DFT results

Compound  Theory  Remark  Result
amorphous As10In6Te76Se8  r2SCAN+rVV10  a learned potential made the glass  specific heat capacity in the harmonic approximation at 100 K 0.176 kJ/(kg K); specific heat capacity in the harmonic approximation at 150 K 0.194 kJ/(kg K); specific heat capacity in the harmonic approximation at 200 K 0.201 kJ/(kg K); specific heat capacity in the harmonic approximation at 250 K 0.205 kJ/(kg K); specific heat capacity in the harmonic approximation at room temperature 0.207 kJ/(kg K); specific heat capacity in the harmonic approximation at 400 K 0.209 kJ/(kg K)
amorphous Si20Te50S30  r2SCAN+rVV10  a learned potential made the glass  specific heat capacity in the harmonic approximation at 100 K 0.196 kJ/(kg K); specific heat capacity in the harmonic approximation at 150 K 0.233 kJ/(kg K); specific heat capacity in the harmonic approximation at 200 K 0.257 kJ/(kg K); specific heat capacity in the harmonic approximation at 250 K 0.273 kJ/(kg K); specific heat capacity in the harmonic approximation at room temperature 0.283 kJ/(kg K); specific heat capacity in the harmonic approximation at 400 K 0.296 kJ/(kg K)
amorphous Zn$_{31.8}$In$_{5.6}$W$_{5.6}$O$_{57}$  r2SCAN+rVV10  a learned potential made the glass  specific heat capacity in the harmonic approximation at 100 K 0.204 kJ/(kg K); specific heat capacity in the harmonic approximation at 150 K 0.286 kJ/(kg K); specific heat capacity in the harmonic approximation at 200 K 0.346 kJ/(kg K); specific heat capacity in the harmonic approximation at 250 K 0.390 kJ/(kg K); specific heat capacity in the harmonic approximation at room temperature 0.422 kJ/(kg K); specific heat capacity in the harmonic approximation at 400 K 0.462 kJ/(kg K)
amorphous Ta$_{13.1}$Ti$_{8.4}$Zr$_{6.5}$Hf$_{3.1}$O$_{68.8}$  r2SCAN+rVV10  a learned potential made the glass  specific heat capacity in the harmonic approximation at 100 K 0.147 kJ/(kg K); specific heat capacity in the harmonic approximation at 150 K 0.224 kJ/(kg K); specific heat capacity in the harmonic approximation at 200 K 0.285 kJ/(kg K); specific heat capacity in the harmonic approximation at 250 K 0.331 kJ/(kg K); specific heat capacity in the harmonic approximation at room temperature 0.366 kJ/(kg K); specific heat capacity in the harmonic approximation at 400 K 0.411 kJ/(kg K)
amorphous germanium-arsenic-selenium-sulfur (23 at.% Ge, 28 at.% As, 32 at.% Se and 17 at.% S)  r2SCAN+rVV10  a learned potential made the glass  specific heat capacity in the harmonic approximation at 100 K 0.229 kJ/(kg K); specific heat capacity in the harmonic approximation at 150 K 0.284 kJ/(kg K); specific heat capacity in the harmonic approximation at 200 K 0.313 kJ/(kg K); specific heat capacity in the harmonic approximation at 250 K 0.329 kJ/(kg K); specific heat capacity in the harmonic approximation at room temperature 0.339 kJ/(kg K); specific heat capacity in the harmonic approximation at 400 K 0.350 kJ/(kg K)
amorphous Hf$_{28.6}$Si$_{7.4}$Al$_{2.7}$O$_{31.9}$N$_{29.4}$  r2SCAN+rVV10  a learned potential made the glass  specific heat capacity in the harmonic approximation at 500 K 0.342 kJ/(kg K); specific heat capacity in the harmonic approximation at 600 K 0.356 kJ/(kg K)
iron-nickel-niobium-cobalt glass (56 at.% Fe, 20 at.% Ni, 16 at.% Nb and 8 at.% Co)  r²SCAN  a learned potential made the glass; some cells are partly ordered  specific heat capacity in the harmonic approximation at 500 K 0.388 kJ/(kg K); specific heat capacity in the harmonic approximation at 600 K 0.391 kJ/(kg K)
amorphous Co49Ni35B16  r²SCAN  a learned potential made the glass; some cells are partly ordered  specific heat capacity in the harmonic approximation at 100 K 0.232 kJ/(kg K); specific heat capacity in the harmonic approximation at 150 K 0.322 kJ/(kg K); specific heat capacity in the harmonic approximation at 200 K 0.374 kJ/(kg K); specific heat capacity in the harmonic approximation at 250 K 0.407 kJ/(kg K); specific heat capacity in the harmonic approximation at room temperature 0.428 kJ/(kg K); specific heat capacity in the harmonic approximation at 400 K 0.452 kJ/(kg K)
amorphous Si61B33H6 at 2.066 g/cm³  r2SCAN+rVV10  a learned potential made the glass  specific heat capacity in the harmonic approximation at 500 K 1.02 kJ/(kg K); specific heat capacity in the harmonic approximation at 600 K 1.07 kJ/(kg K)
amorphous In60Sn30Zn10 oxide  r2SCAN+rVV10  a learned potential made the glass  specific heat capacity in the harmonic approximation at 100 K 0.167 kJ/(kg K); specific heat capacity in the harmonic approximation at 150 K 0.242 kJ/(kg K); specific heat capacity in the harmonic approximation at 200 K 0.300 kJ/(kg K); specific heat capacity in the harmonic approximation at 250 K 0.342 kJ/(kg K); specific heat capacity in the harmonic approximation at room temperature 0.372 kJ/(kg K); specific heat capacity in the harmonic approximation at 400 K 0.409 kJ/(kg K)
Ca$_7$Zr$_3$ glass  r²SCAN  a learned potential made the glass; the alloy has partly unmixed  specific heat capacity in the harmonic approximation at 100 K 0.351 kJ/(kg K); specific heat capacity in the harmonic approximation at 150 K 0.400 kJ/(kg K); specific heat capacity in the harmonic approximation at 200 K 0.421 kJ/(kg K); specific heat capacity in the harmonic approximation at 250 K 0.431 kJ/(kg K); specific heat capacity in the harmonic approximation at room temperature 0.436 kJ/(kg K); specific heat capacity in the harmonic approximation at 400 K 0.442 kJ/(kg K)
amorphous Sn$_{23.7}$Zr$_{9.7}$O$_{66.7}$  r2SCAN+rVV10  a learned potential made the glass  specific heat capacity in the harmonic approximation at 500 K 0.467 kJ/(kg K); specific heat capacity in the harmonic approximation at 600 K 0.483 kJ/(kg K)
amorphous Ta$_{20.2}$Y$_{9.8}$Ti$_{1.6}$O$_{68.4}$  r2SCAN+rVV10  a learned potential made the glass  specific heat capacity in the harmonic approximation at 100 K 0.143 kJ/(kg K); specific heat capacity in the harmonic approximation at 150 K 0.210 kJ/(kg K); specific heat capacity in the harmonic approximation at 200 K 0.261 kJ/(kg K); specific heat capacity in the harmonic approximation at 250 K 0.300 kJ/(kg K); specific heat capacity in the harmonic approximation at room temperature 0.329 kJ/(kg K); specific heat capacity in the harmonic approximation at 400 K 0.366 kJ/(kg K)
amorphous SiB$_{1.207}$N$_{1.241}$ (2.561 g/cm3)  r2SCAN+rVV10  a learned potential made the glass  specific heat capacity in the harmonic approximation at 100 K 0.222 kJ/(kg K); specific heat capacity in the harmonic approximation at 150 K 0.391 kJ/(kg K); specific heat capacity in the harmonic approximation at 200 K 0.545 kJ/(kg K); specific heat capacity in the harmonic approximation at 250 K 0.677 kJ/(kg K); specific heat capacity in the harmonic approximation at room temperature 0.791 kJ/(kg K); specific heat capacity in the harmonic approximation at 400 K 0.967 kJ/(kg K)
amorphous In$_{20.2}$Ga$_{7.7}$Sn$_{5.1}$W$_{3.7}$O$_{63.2}$  r2SCAN+rVV10  a learned potential made the glass  specific heat capacity in the harmonic approximation at 100 K 0.165 kJ/(kg K); specific heat capacity in the harmonic approximation at 150 K 0.240 kJ/(kg K); specific heat capacity in the harmonic approximation at 200 K 0.297 kJ/(kg K); specific heat capacity in the harmonic approximation at 250 K 0.340 kJ/(kg K); specific heat capacity in the harmonic approximation at room temperature 0.371 kJ/(kg K); specific heat capacity in the harmonic approximation at 400 K 0.411 kJ/(kg K)
amorphous La$_{12.4}$Lu$_{11.6}$Al$_{7.7}$Hf$_{6.9}$O$_{61.4}$  r2SCAN+rVV10  a learned potential made the glass  specific heat capacity in the harmonic approximation at 100 K 0.144 kJ/(kg K); specific heat capacity in the harmonic approximation at 150 K 0.208 kJ/(kg K); specific heat capacity in the harmonic approximation at 200 K 0.256 kJ/(kg K); specific heat capacity in the harmonic approximation at 250 K 0.291 kJ/(kg K); specific heat capacity in the harmonic approximation at room temperature 0.316 kJ/(kg K); specific heat capacity in the harmonic approximation at 400 K 0.348 kJ/(kg K)
amorphous Hf77Al15Zr8 oxynitride with 42% N  r2SCAN+rVV10  a learned potential made the glass  specific heat capacity in the harmonic approximation at 500 K 0.330 kJ/(kg K); specific heat capacity in the harmonic approximation at 600 K 0.342 kJ/(kg K)
amorphous Al61Mg23Sr16 oxynitride with 47% N  r2SCAN+rVV10  a learned potential made the glass  specific heat capacity in the harmonic approximation at 100 K 0.227 kJ/(kg K); specific heat capacity in the harmonic approximation at 150 K 0.375 kJ/(kg K); specific heat capacity in the harmonic approximation at 200 K 0.501 kJ/(kg K); specific heat capacity in the harmonic approximation at 250 K 0.601 kJ/(kg K); specific heat capacity in the harmonic approximation at room temperature 0.679 kJ/(kg K); specific heat capacity in the harmonic approximation at 400 K 0.783 kJ/(kg K)
amorphous Si$_{18.8}$B$_{8.3}$Zn$_{6.8}$Al$_{3.8}$O$_{62.4}$  r2SCAN+rVV10  a learned potential made the glass; the cells have voids  specific heat capacity in the harmonic approximation at 500 K 0.906 kJ/(kg K); specific heat capacity in the harmonic approximation at 600 K 0.964 kJ/(kg K)
amorphous Al69La31 oxide  r2SCAN+rVV10  a learned potential made the glass  specific heat capacity in the harmonic approximation at 100 K 0.198 kJ/(kg K); specific heat capacity in the harmonic approximation at 150 K 0.304 kJ/(kg K); specific heat capacity in the harmonic approximation at 200 K 0.391 kJ/(kg K); specific heat capacity in the harmonic approximation at 250 K 0.460 kJ/(kg K); specific heat capacity in the harmonic approximation at room temperature 0.513 kJ/(kg K); specific heat capacity in the harmonic approximation at 400 K 0.586 kJ/(kg K)
amorphous Al$_{23.2}$Si$_{9.5}$B$_{5.3}$O$_{61.9}$  r2SCAN+rVV10  a learned potential made the glass  specific heat capacity in the harmonic approximation at 100 K 0.247 kJ/(kg K); specific heat capacity in the harmonic approximation at 150 K 0.414 kJ/(kg K); specific heat capacity in the harmonic approximation at 200 K 0.560 kJ/(kg K); specific heat capacity in the harmonic approximation at 250 K 0.682 kJ/(kg K); specific heat capacity in the harmonic approximation at room temperature 0.782 kJ/(kg K); specific heat capacity in the harmonic approximation at 400 K 0.929 kJ/(kg K)
cobalt-iron-tantalum-boron glass (46 at.% Co, 29 at.% Fe, 5 at.% Ta and 20 at.% B)  r²SCAN  a learned potential made the glass  specific heat capacity in the harmonic approximation at 100 K 0.207 kJ/(kg K); specific heat capacity in the harmonic approximation at 150 K 0.293 kJ/(kg K); specific heat capacity in the harmonic approximation at 200 K 0.344 kJ/(kg K); specific heat capacity in the harmonic approximation at 250 K 0.376 kJ/(kg K); specific heat capacity in the harmonic approximation at room temperature 0.396 kJ/(kg K); specific heat capacity in the harmonic approximation at 400 K 0.420 kJ/(kg K)
amorphous Si$_{12.5}$Al$_{10.9}$B$_{7.8}$Zn$_{7.8}$O$_{60.9}$  r2SCAN+rVV10  a learned potential made the glass  specific heat capacity in the harmonic approximation at 100 K 0.265 kJ/(kg K); specific heat capacity in the harmonic approximation at 150 K 0.404 kJ/(kg K); specific heat capacity in the harmonic approximation at 200 K 0.520 kJ/(kg K); specific heat capacity in the harmonic approximation at 250 K 0.618 kJ/(kg K); specific heat capacity in the harmonic approximation at room temperature 0.698 kJ/(kg K); specific heat capacity in the harmonic approximation at 400 K 0.818 kJ/(kg K)
amorphous iron-silicon-phosphorus (59 at.% Fe, 18 at.% Si and 23 at.% P)  r²SCAN  a learned potential made the glass  specific heat capacity in the harmonic approximation at 100 K 0.245 kJ/(kg K); specific heat capacity in the harmonic approximation at 150 K 0.356 kJ/(kg K); specific heat capacity in the harmonic approximation at 200 K 0.421 kJ/(kg K); specific heat capacity in the harmonic approximation at 250 K 0.461 kJ/(kg K); specific heat capacity in the harmonic approximation at room temperature 0.485 kJ/(kg K); specific heat capacity in the harmonic approximation at 400 K 0.512 kJ/(kg K)